Simulation summary

Q: What does r2SCAN meta-GGA give for CaGdLuO4 [Pnma]?
A: The calculated density is 7.68 g/cm³, the decomposition energy (negative if stable) is 51 meV/atom and the cohesion energy is 6.69 eV atom⁻¹.

Q: What does r2SCAN meta-GGA give for Ba2MnPd2 [P-3m1]?
A: The calculated density is 5.37 g/cm³, the decomposition energy (negative if stable) is 43 meV/atom, the cohesion energy is 3.55 eV atom⁻¹ and the DOS(E_F) is 0.39 per eV per atom.

Q: What does r²SCAN+rVV10 give for Al3Co2HY3 [Amm2]?
A: The calculated density is 4.72 g/cm³, the decomposition energy (negative if stable) is 168 meV/atom, the cohesion energy is 4.39 eV atom⁻¹ and the DOS(E_F) is 0.53 per eV per atom.

Q: What does r2SCAN meta-GGA give for Ca7Cd2MgO10 [Cm]?
A: The calculated density is 4.34 g/cm³, the decomposition energy (negative if stable) is 32 meV/atom and the cohesion energy is 5.12 eV atom⁻¹.

Q: What does r2SCAN meta-GGA give for As2BaIr [C2/m]?
A: The calculated density is 8.65 g/cm³, the decomposition energy (negative if stable) is 46 meV/atom, the cohesion energy is 4.57 eV atom⁻¹ and the DOS(E_F) is 0.39 per eV per atom.

Q: What does r²SCAN+rVV10 give for SrSc2Sn2Se [Pmmn]?
A: The calculated density is 5.36 g/cm³, the decomposition energy (negative if stable) is 77 meV/atom, the cohesion energy is 4.55 eV atom⁻¹ and the DOS(E_F) is 0.45 per eV per atom.

Task: estimate the r2SCAN meta-GGA result for InSn4Te [R-3m].
Answer: calculated density 5.47 g/cm³, decomposition energy (negative if stable) 14 meV/atom and DOS(E_F) 0.01 per eV per atom

Q: What does r2SCAN meta-GGA give for Ag2ZrO4 [I41/a]?
A: The calculated density is 7.42 g/cm³, the decomposition energy (negative if stable) is 123 meV/atom and the cohesion energy is 4.81 eV atom⁻¹.

Q: What does r2SCAN meta-GGA give for AlBe3CuO5 [R3m]?
A: The calculated density is 4.11 g/cm³, the decomposition energy (negative if stable) is 7 meV/atom and the cohesion energy is 6.00 eV atom⁻¹.

Task: estimate the rev-vdW-DF2 result for BaH2S4 [P21].
Answer: calculated density 3.12 g/cm³ and decomposition energy (negative if stable) 29 meV/atom

Q: What does r²SCAN+rVV10 give for Be4PoTe3 [I-42m]?
A: The calculated density is 5.67 g/cm³, the decomposition energy (negative if stable) is 3 meV/atom and the cohesion energy is 3.56 eV atom⁻¹.

Task: estimate the r²SCAN+rVV10 result for PbGeClF3 [P213].
Answer: calculated density 5.54 g/cm³, decomposition energy (negative if stable) 43 meV/atom and cohesion energy 4.00 eV atom⁻¹

Task: estimate the r2SCAN meta-GGA result for AlAs4Cs2Mn2Zn [C222].
Answer: calculated density 4.78 g/cm³, decomposition energy (negative if stable) 2 meV/atom, cohesion energy 3.07 eV atom⁻¹ and DOS(E_F) 0.15 per eV per atom

Q: What does r2SCAN meta-GGA give for hexagonal YGaO3 [P63cm]?
A: The calculated density is 5.58 g/cm³, the decomposition energy (negative if stable) is 38 meV/atom and the cohesion energy is 6.09 eV atom⁻¹.

Q: What does r2SCAN meta-GGA give for F10TlY3 [Fm-3m]?
A: The calculated density is 5.62 g/cm³, the decomposition energy (negative if stable) is -15 meV/atom and the cohesion energy is 5.79 eV atom⁻¹.

Task: estimate the DFT (PBEsol) result for AlB3SnTi3 [P-6m2].
Answer: calculated density 5.18 g/cm³, decomposition energy (negative if stable) 63 meV/atom and DOS(E_F) 0.29 per eV per atom

Q: What does r²SCANh give for NbO36Ta12Y3 [P1] (no spin)?
A: The calculated density is 8.19 g/cm³.

Q: What does r2SCAN meta-GGA give for Cu3VO4 [P-43n]?
A: The calculated density is 5.88 g/cm³, the decomposition energy (negative if stable) is 105 meV/atom and the cohesion energy is 4.75 eV atom⁻¹.

Q: What does r2SCAN meta-GGA give for LaAgPd5ThS8 [Pmmm]?
A: The calculated density is 6.67 g/cm³, the decomposition energy (negative if stable) is 19 meV/atom, the cohesion energy is 4.65 eV atom⁻¹ and the DOS(E_F) is 0.21 per eV per atom.

Q: What does r2SCAN meta-GGA give for Al2Ni [Fm-3m]?
A: The calculated density is 4.17 g/cm³, the cohesion energy is 4.39 eV atom⁻¹ and the DOS(E_F) is 0.415 per eV per atom.

Q: What does r²SCAN+rVV10 give for Bi4NbO7Cl3 [Pc]?
A: The calculated density is 7.60 g/cm³, the decomposition energy (negative if stable) is 45 meV/atom and the cohesion energy is 4.52 eV atom⁻¹.

Q: What does r²SCAN+rVV10 give for As2Mo2Ta4W [I4/mmm]?
A: The calculated density is 13.88 g/cm³, the cohesion energy is 6.85 eV atom⁻¹ and the DOS(E_F) is 0.494 per eV per atom.

Q: What does r²SCAN+rVV10 give for N6P3Sb [P-43m]?
A: The calculated density is 3.50 g/cm³, the decomposition energy (negative if stable) is -18 meV/atom and the cohesion energy is 4.60 eV atom⁻¹.

Q: What does r2SCAN meta-GGA give for As30B28GeNiSi3 [Cm]?
A: The calculated density is 5.15 g/cm³ and the cohesion energy is 4.55 eV atom⁻¹.

Q: What does r²SCAN+rVV10 give for Bi2O5S [P1]?
A: The calculated density is 7.82 g/cm³, the decomposition energy (negative if stable) is 106 meV/atom and the cohesion energy is 4.18 eV atom⁻¹.

Task: estimate the r2SCAN meta-GGA result for Ba4K4Pt15 [R3m].
Answer: calculated density 12.34 g/cm³, decomposition energy (negative if stable) 38 meV/atom, cohesion energy 4.80 eV atom⁻¹ and DOS(E_F) 0.37 per eV per atom

Task: estimate the r2SCAN meta-GGA result for Ac2GaAlO6 [P4/mmm].
Answer: calculated density 9.03 g/cm³, decomposition energy (negative if stable) 2 meV/atom and cohesion energy 6.33 eV atom⁻¹

Task: estimate the r²SCAN+rVV10 result for AlFO [Pnma].
Answer: calculated density 3.38 g/cm³, decomposition energy (negative if stable) 45 meV/atom and cohesion energy 6.05 eV atom⁻¹

Task: estimate the r2SCAN meta-GGA result for Pb3HgRu4O14 [R-3m].
Answer: calculated density 8.78 g/cm³, decomposition energy (negative if stable) -9 meV/atom, cohesion energy 4.49 eV atom⁻¹ and DOS(E_F) 0.29 per eV per atom

Q: What does r2SCAN meta-GGA give for In4Mg3N6 [P-3m1]?
A: The calculated density is 5.65 g/cm³, the decomposition energy (negative if stable) is 75 meV/atom and the cohesion energy is 3.68 eV atom⁻¹.

Q: What does r2SCAN meta-GGA give for Ca2Fe2N3 [C2/m]?
A: The calculated density is 4.20 g/cm³, the decomposition energy (negative if stable) is 6 meV/atom and the cohesion energy is 4.71 eV atom⁻¹.

Q: What does r2SCAN meta-GGA give for LiAlSi2N4 [Pmn21]?
A: The calculated density is 3.14 g/cm³, the decomposition energy (negative if stable) is 39 meV/atom and the cohesion energy is 5.57 eV atom⁻¹.